Q: What does PBEsol give for Pb$_2$HfTiO$_6$ (space group #160)?
A: The directionally averaged hole effective mass (harmonic mean) is 0.612 m₀ and the energy difference ΔE with respect to the P4/mmm phase is -30.34 meV per atom.

Q: What does PBEsol give for Zn$_2$TiSnO$_6$ (space group #146) (+1.5% uniaxial strain along [0001], other dimensions held) (remark: doubtful)?
A: The directionally averaged hole effective mass (harmonic mean) is 2.545 m₀.

Q: What does r2SCAN give for GaScIn$_2$N$_4$ (space group #8)?
A: The directionally averaged hole effective mass (harmonic mean) is 0.530 m₀.

Task: estimate the LDA result for cubic lead hafnate (at 3 GPa).
Answer: directionally averaged hole effective mass (harmonic mean) 0.444 m₀

Experiment gives unstrained SiC (4H, P63mc) a hole mass of 1 m_e (density-of-states).
Task: estimate the GFN1-xTB (tight binding) result for 4H-silicon carbide (-2.4% biaxial strain in the (0001) plane, other dimensions held).
Answer: directionally averaged hole effective mass (harmonic mean) 1.048 m₀, E$_{strain}$ 22.27 meV per atom and average in-plane stress (σ$_{xx}$ + σ$_{yy}$)/2 (tensile > 0) -13.85 GPa

Q: What does RPBE give for matlockite (PbFCl) (+3% biaxial strain in the (001) plane)?
A: The directionally averaged hole effective mass (harmonic mean) is 1.499 m₀.

Q: What does PBEsol give for HfSiO4 (space group P-6m2) (-4.5% biaxial strain in the (0001) plane)?
A: The directionally averaged hole effective mass (harmonic mean) is 1.728 m₀, the E$_{strain}$ is 39.06 meV per atom and the average in-plane stress (σ$_{xx}$ + σ$_{yy}$)/2 (tensile > 0) is -5.770 GPa.

Task: estimate the WC result for cubic K$_2$Sn$_2$O$_3$.
Answer: directionally averaged hole effective mass (harmonic mean) 0.183 m₀

Task: estimate the LDA result for WSSe (space group P-6m2) (+2% biaxial strain in the (0001) plane, other dimensions held).
Answer: directionally averaged hole effective mass (harmonic mean) 0.656 m₀

Task: estimate the PBEsol result for AlGa$_3$O$_6$ (space group #146) (-1.5% biaxial strain in the (0001) plane).
Answer: directionally averaged hole effective mass (harmonic mean) 1.384 m₀

Task: estimate the PBE result for Zr2Sn2S7Se (space group P3m1) (at 2 GPa) (remark: doubtful: the gap is so narrow that the bands may be inverted).
Answer: directionally averaged hole effective mass (harmonic mean) 0.275 m₀

Q: What does optB88-vdW give for Zn7S4Se3 (space group R3m)?
A: The directionally averaged hole effective mass (harmonic mean) is 0.367 m₀, the VRH shear modulus G is 27.91 GPa, the polycrystalline Young's modulus (Hill) is 73.34 GPa, the elastic stiffness constant C$_{11}$ is 106.8 GPa and the elastic stiffness constant C$_{12}$ is 45.89 GPa.